tetragonal CsLiZnS2 [I-4m2] by AFQMC -> atomisation energy per atom 3.318 eV atom⁻¹
double perovskite Ba2InSbO6 by AFQMC -> atomisation energy per atom 5.004 eV atom⁻¹
wurtzite boron antimonide by AFQMC -> atomisation energy per atom 4.146 eV atom⁻¹
monoclinic lithium azide [C2/m] by AFQMC -> atomisation energy per atom 4.098 eV atom⁻¹
orthorhombic ordered Al0.5In0.5OCl [Pmm2] by AFQMC -> atomisation energy per atom 4.479 eV atom⁻¹
tetragonal KAlSiO4 [I-4] by AFQMC -> atomisation energy per atom 5.936 eV atom⁻¹
CuAu-ordered AIS by AFQMC -> atomisation energy per atom 3.431 eV atom⁻¹
monoclinic ordered SiS0.5Te0.5Se [Cm] by AFQMC -> atomisation energy per atom 3.797 eV atom⁻¹
ZB indium(III) phosphide by AFQMC -> atomisation energy per atom 3.386 eV atom⁻¹; vs experiment: cohesive energy = 3.48 eV per atom
rhombohedral ordered Mg0.5Hg0.5O [R-3m] by AFQMC -> atomisation energy per atom 3.607 eV atom⁻¹
monoclinic AsSeBr [P21/m] by AFQMC -> atomisation energy per atom 2.613 eV atom⁻¹
orthorhombic CsNa2H3 [Immm] by AFQMC -> atomisation energy per atom 1.968 eV atom⁻¹
tetragonal tribasic sodium phosphate [I-42m] by AFQMC -> atomisation energy per atom 4.590 eV atom⁻¹; vs experiment: Na3PO4 (P-421c): cohesive energy = 3550.7 kJ/mol (enthalpy of atomisation at 298 K)
InAsO4 [Cmmm] by AFQMC -> atomisation energy per atom 4.259 eV atom⁻¹
rhombohedral TlHF2 [R-3m] by AFQMC -> atomisation energy per atom 3.380 eV atom⁻¹
monoclinic ordered In0.5Al0.5S [Cm] by AFQMC -> atomisation energy per atom 4.042 eV atom⁻¹
orthorhombic InAl2As2Sb [Imm2] by AFQMC -> atomisation energy per atom 3.494 eV atom⁻¹
NaCl-type magnesium selenide by AFQMC -> atomisation energy per atom 3.589 eV atom⁻¹; vs experiment: MgSe (phase not stated): cohesive energy = 662 kJ/mol (heats of formation)
trigonal ordered In0.5Ga0.5S0.5Se0.5 [P3m1] by AFQMC -> atomisation energy per atom 3.435 eV atom⁻¹
cubic gallium(III) phosphide by AFQMC -> atomisation energy per atom 3.759 eV atom⁻¹; vs experiment: cohesive energy = 174 kcal/mol (zincblende)
NaN3 [C2/m] by AFQMC -> atomisation energy per atom 3.939 eV atom⁻¹
cubic barium difluoride, relaxed from C2/m by AFQMC -> atomisation energy per atom 5.363 eV atom⁻¹; vs experiment: cohesive energy = 367.4 kcal/mol, or 5.311 eV per atom
cubic calcium bromide fluoride [F-43m] by AFQMC -> atomisation energy per atom 4.242 eV atom⁻¹
BSCl [P21/m] by AFQMC -> atomisation energy per atom 4.206 eV atom⁻¹
B8 magnesium telluride by AFQMC -> atomisation energy per atom 3.033 eV atom⁻¹; vs experiment: MgTe (phase not stated): cohesive energy = 2.86 eV per atom (heats of formation)
trigonal tribarium diantimonide [P-3m1] by AFQMC -> atomisation energy per atom 3.417 eV atom⁻¹
boric oxide-II by AFQMC -> atomisation energy per atom 6.646 eV atom⁻¹; vs experiment: B2O3 (phase not stated): cohesive energy = 6.18 eV per atom
CuAgSi2N2O2 [Pm] by AFQMC -> atomisation energy per atom 5.243 eV atom⁻¹
rhombohedral copper gallium disulfide [R-3m] by AFQMC -> atomisation energy per atom 3.699 eV atom⁻¹
trigonal SrH2S2 [P-3m1] by AFQMC -> atomisation energy per atom 3.559 eV atom⁻¹
orthorhombic ordered In0.25Al0.75As [Pmm2] by AFQMC -> atomisation energy per atom 3.699 eV atom⁻¹
Ba2NCl [R-3m] by AFQMC -> atomisation energy per atom 4.054 eV atom⁻¹